Simulation summary

According to r2SCAN + SOC, electrons in tetragonal BeZnSn₂As₄ [I4̄] (remark: The undoped crystal's own electrons and holes change the coefficient by 10 μV/K or more up to 10¹⁸ per cm³ at 900 K, and the second set's often at heavier doping and lower temperature too. Those values hang on the gap, and on giving electrons and holes the same relaxation time. r2SCAN usually makes a gap too narrow. HSE06 gives these bands a gap of 1.09 eV) has a Seebeck coefficient at 900 K (doping 1e+18 per cm³) of -459 μV/K, a Seebeck coefficient at 900 K (doping 1e+19 per cm³) of -374 μV/K, a Seebeck coefficient at 900 K (doping 1e+20 per cm³) of -217 μV/K and a Seebeck coefficient at 900 K (doping 1e+21 per cm³) of -117 μV/K.
At the HSE06 + SOC level, electrons in Li4Ca(BO3)2 [Pnnm] shows a Seebeck coefficient at 900 K (doping 1e+18 per cm³) of -582 μV/K, a Seebeck coefficient at 900 K (doping 1e+19 per cm³) of -385 μV/K, a Seebeck coefficient at 900 K (doping 1e+20 per cm³) of -197 μV/K and a Seebeck coefficient at 900 K (doping 1e+21 per cm³) of -57 μV/K.
According to HSE06, electrons in orthorhombic PrAsS [Pnma] has a Seebeck coefficient at 900 K (doping 1e+18 per cm³) of -42 μV/K, a Seebeck coefficient at 900 K (doping 1e+19 per cm³) of -74 μV/K and a Seebeck coefficient at 900 K (doping 1e+20 per cm³) of -119 μV/K.
According to r2SCAN + SOC, holes in cubic ScAlF₆ [Fm3̄m] has a Seebeck coefficient at 900 K (doping 1e+18 per cm³) of 896 μV/K, a Seebeck coefficient at 900 K (doping 1e+19 per cm³) of 698 μV/K, a Seebeck coefficient at 900 K (doping 1e+20 per cm³) of 499 μV/K and a Seebeck coefficient at 900 K (doping 1e+21 per cm³) of 300 μV/K.
At the HSE06 + SOC level, holes in tetragonal CuZn₂GaTe₄ [I4̄2m] shows a Seebeck coefficient at 900 K (doping 1e+18 per cm³) of 599 μV/K, a Seebeck coefficient at 900 K (doping 1e+19 per cm³) of 402 μV/K, a Seebeck coefficient at 900 K (doping 1e+20 per cm³) of 215 μV/K and a Seebeck coefficient at 900 K (doping 1e+21 per cm³) of 83 μV/K.
According to HSE06 + SOC, electrons in tetragonal K₃PdH₅ [P4/mbm] has a Seebeck coefficient at 900 K (doping 1e+18 per cm³) of -744 μV/K, a Seebeck coefficient at 900 K (doping 1e+19 per cm³) of -546 μV/K, a Seebeck coefficient at 900 K (doping 1e+20 per cm³) of -351 μV/K and a Seebeck coefficient at 900 K (doping 1e+21 per cm³) of -169 μV/K.
At the r2SCAN + SOC level, electrons in orthorhombic SnB₂S₄ [Cccm] shows a Seebeck coefficient at 900 K (doping 1e+18 per cm³) of -736 μV/K, a Seebeck coefficient at 900 K (doping 1e+19 per cm³) of -538 μV/K, a Seebeck coefficient at 900 K (doping 1e+20 per cm³) of -342 μV/K and a Seebeck coefficient at 900 K (doping 1e+21 per cm³) of -155 μV/K.
According to HSE06 + SOC, holes in In2Te2Se [I41md] has a Seebeck coefficient at 900 K (doping 1e+18 per cm³) of 654 μV/K, a Seebeck coefficient at 900 K (doping 1e+19 per cm³) of 457 μV/K, a Seebeck coefficient at 900 K (doping 1e+20 per cm³) of 273 μV/K and a Seebeck coefficient at 900 K (doping 1e+21 per cm³) of 116 μV/K.
According to HSE06 + SOC, holes in rhombohedral Ba₄Nb₂TeO₁₂ [R3m] (remark: The holes are so heavy that they may hop rather than move in bands, which the calculation assumes) has a Seebeck coefficient at 900 K (doping 1e+18 per cm³) of 840 μV/K, a Seebeck coefficient at 900 K (doping 1e+19 per cm³) of 642 μV/K, a Seebeck coefficient at 900 K (doping 1e+20 per cm³) of 443 μV/K and a Seebeck coefficient at 900 K (doping 1e+21 per cm³) of 242 μV/K.
At the HSE06 + SOC level, holes in triclinic RuMo₂Se₄ [P1̄] shows a Seebeck coefficient at 900 K (doping 1e+18 per cm³) of 424 μV/K, a Seebeck coefficient at 900 K (doping 1e+19 per cm³) of 413 μV/K, a Seebeck coefficient at 900 K (doping 1e+20 per cm³) of 232 μV/K and a Seebeck coefficient at 900 K (doping 1e+21 per cm³) of 99 μV/K.
According to r2SCAN + SOC, holes in tetragonal AgHg₂InTe₄ [I4̄2m] (remark: The undoped crystal's own electrons and holes change the coefficient by 10 μV/K or more up to 10¹⁹ per cm³ at 300 K, up to 10¹⁹ at 600 K and up to 10²⁰ at 900 K, and the second set's often at heavier doping and lower temperature too. Those values, of which some even have their sign reversed, hang on the gap, and on giving electrons and holes the same relaxation time. r2SCAN usually makes a gap too narrow. HSE06 gives these bands a gap of 0.25 eV) has a Seebeck coefficient at 900 K (doping 1e+18 per cm³) of -51 μV/K, a Seebeck coefficient at 900 K (doping 1e+19 per cm³) of 21 μV/K, a Seebeck coefficient at 900 K (doping 1e+20 per cm³) of 193 μV/K and a Seebeck coefficient at 900 K (doping 1e+21 per cm³) of 88 μV/K.
According to HSE06 + SOC, holes in InGa2N3 [Cc] has a Seebeck coefficient at 900 K (doping 1e+18 per cm³) of 766 μV/K, a Seebeck coefficient at 900 K (doping 1e+19 per cm³) of 567 μV/K, a Seebeck coefficient at 900 K (doping 1e+20 per cm³) of 370 μV/K and a Seebeck coefficient at 900 K (doping 1e+21 per cm³) of 182 μV/K.
At the HSE06 + SOC level, holes in K3NaW2O8 [C2/c] (remark: The holes are so heavy that they may hop rather than move in bands, which the calculation assumes) shows a Seebeck coefficient at 900 K (doping 1e+18 per cm³) of 893 μV/K, a Seebeck coefficient at 900 K (doping 1e+19 per cm³) of 694 μV/K, a Seebeck coefficient at 900 K (doping 1e+20 per cm³) of 496 μV/K and a Seebeck coefficient at 900 K (doping 1e+21 per cm³) of 296 μV/K.
At the r2SCAN + SOC level, holes in cubic yttrium platinum antimonide [F4̄3m] (remark: The undoped crystal's own electrons and holes change the coefficient by 10 μV/K or more up to 10¹⁸ per cm³ at 600 K and up to 10¹⁹ at 900 K, and the second set's often at heavier doping and lower temperature too. Those values hang on the gap, and on giving electrons and holes the same relaxation time. HSE06 gives these bands a gap of 0.58 eV) shows a Seebeck coefficient at 900 K (doping 1e+18 per cm³) of 76 μV/K, a Seebeck coefficient at 900 K (doping 1e+19 per cm³) of 209 μV/K and a Seebeck coefficient at 900 K (doping 1e+20 per cm³) of 152 μV/K.
According to r2SCAN + SOC, holes in hexagonal La₅Pb₃P [P6₃/mcm] (remark: The undoped crystal's own electrons and holes change the coefficient by 10 μV/K or more up to 10²⁰ per cm³ at 300 K, up to 10²¹ at 600 K and up to 10²¹ at 900 K, and the second set's often at heavier doping and lower temperature too. Those values, of which some even have their sign reversed, hang on the gap, and on giving electrons and holes the same relaxation time. r2SCAN can close a real gap. HSE06 gives these bands no gap) has a Seebeck coefficient at 900 K (doping 1e+18 per cm³) of -37 μV/K, a Seebeck coefficient at 900 K (doping 1e+19 per cm³) of -36 μV/K, a Seebeck coefficient at 900 K (doping 1e+20 per cm³) of -28 μV/K and a Seebeck coefficient at 900 K (doping 1e+21 per cm³) of 33 μV/K.
At the HSE06 + SOC level, electrons in MgAl2S4 [R-3m] shows a Seebeck coefficient at 900 K (doping 1e+18 per cm³) of -713 μV/K, a Seebeck coefficient at 900 K (doping 1e+19 per cm³) of -515 μV/K, a Seebeck coefficient at 900 K (doping 1e+20 per cm³) of -319 μV/K and a Seebeck coefficient at 900 K (doping 1e+21 per cm³) of -139 μV/K.